ordered Ga0.75Al0.25N (R3m), -1.6% uniaxial deformation along [11-20] by HSE06 hybrid DFT (remark: without LO-TO splitting) => highest optical phonon frequency at Γ 800 cm⁻¹
Cr-Ni compound CrNi4 (I4/m), fixed MoNi4 cell by HSE06 hybrid DFT => min. optical phonon freq. at Γ (imag. as negative) 137.5 cm⁻¹
Re3C (rhenium carbide) (P-6m2) by PET-OMAD-S (machine-learned potential) => Γ-point frequency of the computational cell's topmost phonon branch 693.3 cm⁻¹
Nb3C2 (niobium carbide) (P4/mbm) by PBEsol+DMFT => highest long-lived on-site d-electron moment in the paramagnetic (PM) phase 0.100 μ_B, largest instantaneous d-shell moment m_inst 1.682 μ_B, effective mass enhancement 1.071
Pb4SeTe3 (Cmmm) by HSE06 hybrid DFT => ΔHf -0.49 eV per atom
LaAlTe2 (lanthanum aluminum telluride) (Pm), -2.4% uniaxial deformation along [001] by evGW@r²SCAN => calculated energy gap 0.87 eV
Mn-Co compound MnCo (Pm-3m) by DFT (PBEsol) => density of states within about 0.2 eV of the Fermi energy 0.900 states/eV per atom, mean Fermi speed 3.222 10⁵ m/s, degree of spin polarisation around EF 81.13 %, maximum local spin moment 2.732 μ_B
Ti-W-Cu compound TiWCu (I4mm) by HSE06 hybrid DFT (remark: without LO-TO splitting) => highest optical phonon frequency at Γ 260 cm⁻¹